First-principles data

According to rev-vdW-DF2, a sheet of LaFI2 has an electron affinity χ of 3.96 eV.
According to r2SCAN, tetragonal Ge1 Ir2 Sc1 [I4/mmm] has a mean density of states in a window of roughly ±0.4 eV centred on EF of 0.230 states/eV per atom.
At the r2SCAN level, trigonal ordered Hf₀.₅Zr₀.₅CuGa [P3̄m1] (1 + 1 superlattice) shows a heat of formation of -0.46 eV/atom.
At the HSE06 level, tetragonal Co1 Cu1 F4 [P4̄2₁m] (2 + 2 superlattice) shows a magnetization M of 0.67 Bohr magnetons per atom.
According to PBEsol, ZnCdC2N4 [P-3m1] (3 + 3 superlattice) has an extinction coefficient κ (λ = 193 nm) of 1.359, an orientationally averaged refractive index in the long-wavelength limit of 2.182 and a refractive index difference ne − no of 0.798.
According to GFN1-xTB (tight binding), hexagonal S1 Ti1 [P6̄m2] has a mean density of states in a window of roughly ±0.4 eV centred on EF of 2.779 states/eV per atom.
According to r2SCAN, monoclinic ordered Ba₀.₅Sr₀.₅CuGe₂ [C2/m] (2 + 2 superlattice) has a crystallographic density Dx of 6.145 g cm⁻³, a mean nearest-neighbour (NN) spacing of 2.686 Å, an a of 17.98 Å, a b lattice parameter of 4.558 Å, a c of 8.477 Å and a lattice angle β of the conventional cell of 90.02 degrees.
According to PBEsol, tetragonal Ge1 O4 Ti1 [I4₁/a] has a median energy of optical excitations of 5.912 eV.
At the r2SCAN level, tetragonal Mo1 Pt2 [I4/mmm] shows an elastic tensor component C33 of 422.7 GPa, an elastic tensor component C44 of 109.3 GPa, a VRH Poisson's ratio of 0.310, a longitudinal wave speed cL in a polycrystal of 4.925 km/s, a transverse wave speed cT in a polycrystalline solid of 2.586 km/s and a Debye characteristic temperature from elastic data of 347.5 K.
According to rev-vdW-DF2, A15 V3Pd [Pm-3n] has a mean density of states in a window of roughly ±0.4 eV centred on EF of 1.374 states/eV per atom.
According to HISS, cubic Cr2 Rh1 [Fd3̄m] has a mean density of states in a window of roughly ±0.4 eV centred on EF of 0.398 states/eV per atom.
At the HSE12s level, orthorhombic ordered IrRh₂Al₁.₅Ga₁.₅ [Pmmm] (1 + 1 superlattice) shows a calculated energy band gap of 0.00 eV.